Simulation summary

We ran ωB97X-D3(BJ) on gaseous CuCl(CO) (name: carbonylchlorocopper) and found that its Cu–Cl interatomic distance is 2.085 Å, its Cu–C interatomic distance is 1.825 Å and its angle subtended at Cu by C and Cl is 180 deg.